Simulation summary

Compound & System & Method & Remark & Result \\
\hline
SiCl$_2$SiCl$_3$ adsorbed on the N-precovered (4.8 nm⁻²), Si-terminated (112) surface of tetragonal WSi$_2$ & surface cell area 1.24 nm² & rev-vdW-DF2 & the surface itself rearranges; the layer rearranges into a lower form than its reference & nearest-neighbour distance from adsorbate Si to surface Si 2.36 Å; longest intra-adsorbate Cl-Si bond length 2.08 Å; Si-Si bond length of the adsorbed species 2.36 Å \\
the reaction Rh(CH2CHCHCH2)(Cp)* + O* → Rh(cyclo[CCHCHCHCH])(CH2CHCHCH2)* + OH* on Rh(100) & - & optB88-vdW//rev-vdW-DF2 & this method puts whole depositions too far uphill; an adsorbate's ring lies on the surface, and has nearly left its metal & ΔE$_{rxn}$ (species adsorbed separately) -0.76 eV \\